DFT results

We ran DFT (r2SCAN) on SrAl₂P₂ (P6₃/mmc) and found that its cell length a is 3.901 Å and its c-axis lattice parameter is 17.28 Å.
We ran DFT (r2SCAN) on Cu incorporated on the Ge sublattice (Cu(Ge)) (site 2 of 3) in La₂Pd₃ZnGe₄ (C222) (1/12 substitution) and found that its cell length a is 6.101 Å, its b is 6.131 Å, its c-axis lattice parameter is 10.36 Å, its average bond length at the dopant site (4 nearest neighbors) is 2.552 Å and its per-atom volume change ΔV/V0 is -0.675 %.
We ran DFT (r2SCAN) on Ga substituting for Al (next to 3 Ag, 6 Al and 3 Co) in Co2AgAl2 (R3m) (1 in 14) (remark: doubtful: the cells may be in different spin or electronic states, so their differences needn't come from the stated change) and found that its cell length a is 2.733 Å, its c-axis lattice parameter is 31.51 Å, its average bond length at the dopant site (12 nearest neighbors) is 2.710 Å and its per-atom volume change ΔV/V0 is 0.688 %.
We ran DFT (r2SCAN) on Te incorporated on the P sublattice (Te(P)) in Zn₂Si₂PAs₃ (C2) (1/4 substitution) and found that its cell length a is 12.26 Å, its b is 5.588 Å, its c-axis lattice parameter is 5.609 Å, its average bond length at the dopant site (4 nearest neighbors) is 2.626 Å and its per-atom volume change ΔV/V0 is 2.649 %.
When Ba incorporated on the Ca sublattice (Ba(Ca)) in CaTiNbIr₂ (I-4m2) (1/5 substitution) is calculated with DFT (r2SCAN), the cell length a is 4.382 Å, the c-axis lattice parameter is 10.58 Å, the average bond length at the dopant site (16 nearest neighbors) is 3.424 Å and the per-atom volume change ΔV/V0 is 1.487 %.
When Br substituting for Cl in Sn2F3Cl (P213) (1 in 4) is calculated with DFT (r2SCAN), the cell length a is 7.885 Å, the average bond length at the dopant site (15 nearest neighbors) is 3.307 Å and the per-atom volume change ΔV/V0 is 2.196 %.
When IrIn₈O₈ (I4/mmm) is calculated with DFT (r2SCAN), the cell length a is 7.256 Å and the c-axis lattice parameter is 10.26 Å.
When K₃SiF₇ (P4/mbm) is calculated with DFT (r2SCAN), the cell length a is 7.610 Å and the c-axis lattice parameter is 5.521 Å. In the lab, it shows a = 7.74, c = 5.564 Å (K3SiF7 type).
We ran DFT (r2SCAN) on C substituting for O (4-fold site) in Ca5Ir3O12 (P-62m) (1 in 24) and found that its cell length a is 9.384 Å, its c-axis lattice parameter is 3.199 Å, its average bond length at the dopant site (2 nearest neighbors) is 1.811 Å and its per-atom volume change ΔV/V0 is 0.815 %.
We ran r2SCAN+rVV10 on Sn₂PtSe₆ (P-31m) and found that its cell length a is 6.539 Å and its c-axis lattice parameter is 6.122 Å.
We ran DFT (r2SCAN) on B substituting for Te in alpha-TeO2 (P41212) (1 in 8) and found that its cell length a is 4.884 Å, its c-axis lattice parameter is 7.383 Å, its average bond length at the dopant site (4 nearest neighbors) is 1.763 Å and its per-atom volume change ΔV/V0 is -2.590 %.
When Zn incorporated on the Ge sublattice (Zn(Ge)) in yttrium oxyorthogermanate (C2/c) (1/4 substitution) is calculated with hybrid DFT (HSE06), the cell length a is 15.08 Å, the b is 6.806 Å, the c-axis lattice parameter is 10.44 Å, the average bond length at the dopant site (4 nearest neighbors) is 1.897 Å and the per-atom volume change ΔV/V0 is -0.640 %.
We ran DFT (r2SCAN) on Bi incorporated on the Se sublattice (Bi(Se)) in Zn₃Se₂Te (I-4m2) (1/10 substitution) and found that its cell length a is 4.169 Å, its c-axis lattice parameter is 17.34 Å, its average bond length at the dopant site (4 nearest neighbors) is 2.672 Å and its per-atom volume change ΔV/V0 is 2.102 %.
We ran hybrid DFT (HSE06) on Na3BrI2 (I4/mmm) and found that its cell length a is 4.486 Å, its c-axis lattice parameter is 18.94 Å, its D_calc is 3.510 g/cm^3, its mean NN distance is 3.067 Å and its shortest interatomic distance is 2.992 Å.
When P incorporated on the S sublattice (P(S)) (next to 2 Cd and 2 Mg) in Mg₃Cd₃S₂Te₄ (P1) (1/6 substitution) is calculated with DFT (r2SCAN), the cell length a is 4.483 Å, the b is 8.939 Å, the c-axis lattice parameter is 9.671 Å, the average bond length at the dopant site (4 nearest neighbors) is 2.584 Å and the per-atom volume change ΔV/V0 is 0.223 %.
When Cu incorporated on the Ag sublattice (Cu(Ag)) (6-fold site) in LaAg₅ (P6/mmm) (1/30 substitution) is calculated with DFT (r2SCAN), the cell length a is 5.593 Å, the c-axis lattice parameter is 4.665 Å, the average bond length at the dopant site (6 nearest neighbors) is 2.757 Å and the per-atom volume change ΔV/V0 is -0.836 %.
When Y incorporated on the Sc sublattice (Y(Sc)) (next to 2 Cu and 10 Ga) in Sc₃Cu₂Ga₉ (C2/m) (1/6 substitution) is calculated with DFT (r2SCAN), the cell length a is 10.58 Å, the b is 11.79 Å, the c-axis lattice parameter is 4.043 Å, the average bond length at the dopant site (12 nearest neighbors) is 3.036 Å and the per-atom volume change ΔV/V0 is 1.508 %.
We ran DFT (r2SCAN) on Fe incorporated on the Si sublattice (Fe(Si)) in hafnium silicate (I4₁/amd) (1/8 substitution) and found that its cell length a is 6.595 Å, its c-axis lattice parameter is 6.015 Å, its average bond length at the dopant site (4 nearest neighbors) is 1.756 Å and its per-atom volume change ΔV/V0 is 1.120 %.
We ran DFT (r2SCAN) on K incorporated on the Sr sublattice (K(Sr)) in Ba₂SrTaO₆ (P2₁/c) (1/4 substitution) and found that its cell length a is 6.160 Å, its b is 6.186 Å, its c-axis lattice parameter is 10.61 Å, its average bond length at the dopant site (6 nearest neighbors) is 2.561 Å and its per-atom volume change ΔV/V0 is 1.011 %.
When In incorporated on the Al sublattice (In(Al)) (site 1 of 3) in Ga₃Al₃P₄Sb₂ (Cm) (1/9 substitution) is calculated with DFT (r2SCAN), the cell length a is 13.38 Å, the b is 4.036 Å, the c-axis lattice parameter is 11.43 Å, the average bond length at the dopant site (4 nearest neighbors) is 2.602 Å and the per-atom volume change ΔV/V0 is 1.201 %.
We ran DFT (r2SCAN) on MgCuAs (P3m1) and found that its cell length a is 4.142 Å, its c-axis lattice parameter is 7.446 Å, its D_calc is 4.886 g/cm^3, its mean NN distance is 2.515 Å and its shortest interatomic distance is 2.392 Å.
We ran DFT (r2SCAN) on Fe incorporated on the Ga sublattice (Fe(Ga)) in chalcopyrite silver thiogallate (1/8 substitution) and found that its cell length a is 5.738 Å, its c-axis lattice parameter is 10.42 Å, its average bond length at the dopant site (4 nearest neighbors) is 2.274 Å and its per-atom volume change ΔV/V0 is -0.256 %.
When P incorporated on the Se sublattice (P(Se)) (site 4 of 4) in NbMoS₂Se₂ (Pm) (1/8 substitution) is calculated with r2SCAN+D3(BJ), the cell length a is 5.743 Å, the b is 3.302 Å, the c-axis lattice parameter is 12.58 Å, the average bond length at the dopant site (3 nearest neighbors) is 2.434 Å and the per-atom volume change ΔV/V0 is -0.649 %.
When Ti incorporated on the Hf sublattice (Ti(Hf)) (site 1 of 2) in hafnium indium carbide (R3m) (1/14 substitution) is calculated with DFT (r2SCAN), the cell length a is 3.293 Å, the c-axis lattice parameter is 22.28 Å, the average bond length at the dopant site (3 nearest neighbors) is 2.158 Å and the per-atom volume change ΔV/V0 is -0.963 %.
We ran hybrid DFT (HSE06) on Sr substituting for Ba in scheelite-type BaMoO4 (I41/a) (12.5% Sr) and found that its cell length a is 5.599 Å, its c-axis lattice parameter is 12.71 Å, its average bond length at the dopant site (8 nearest neighbors) is 2.692 Å and its per-atom volume change ΔV/V0 is -1.525 %.
When Ga incorporated on the Sb sublattice (Ga(Sb)) in ScPd₆Sb (P4/mmm) (1/4 substitution) is calculated with DFT (r2SCAN), the cell length a is 5.603 Å, the c-axis lattice parameter is 4.008 Å, the average bond length at the dopant site (12 nearest neighbors) is 2.788 Å and the per-atom volume change ΔV/V0 is -1.118 %.
We ran DFT (r2SCAN) on Sc₂Pt₄AlSi₃ (P-4m2) and found that its cell length a is 3.939 Å and its c-axis lattice parameter is 10.55 Å.
When SrCuGe (P4/nmm) is calculated with DFT (r2SCAN), the cell length a is 4.370 Å and the c-axis lattice parameter is 7.051 Å.
When Ba2SnTe3 (P-3m1) is calculated with hybrid DFT (HSE06), the cell length a is 4.827 Å, the c-axis lattice parameter is 11.86 Å, the D_calc is 5.386 g/cm^3, the mean NN distance is 3.384 Å and the shortest interatomic distance is 3.284 Å.
When VSn₄Se₁₀ (C2/m) is calculated with rVV10, the cell length a is 23.45 Å, the b is 3.878 Å, the c-axis lattice parameter is 9.028 Å, the D_calc is 5.649 g/cm^3, the mean NN distance is 2.705 Å and the β angle of the conventional unit cell is 109.6 deg.
We ran DFT (r2SCAN) on In incorporated on the Zn sublattice (In(Zn)) (next to 1 Co, 2 Mg and 9 Zn) in MgCoZn₁₁ (P-1) (1/22 substitution) and found that its cell length a is 5.079 Å, its b is 6.564 Å, its c-axis lattice parameter is 6.816 Å, its average bond length at the dopant site (12 nearest neighbors) is 2.858 Å and its per-atom volume change ΔV/V0 is 2.879 %.
When La incorporated on the Sr sublattice (La(Sr)) (site 3 of 3) in Sr₅CaZn₆ (C2/m) (1/15 substitution) is calculated with DFT (r2SCAN), the cell length a is 5.425 Å, the b is 16.33 Å, the c-axis lattice parameter is 7.670 Å, the average bond length at the dopant site (14 nearest neighbors) is 3.483 Å and the per-atom volume change ΔV/V0 is -0.691 %.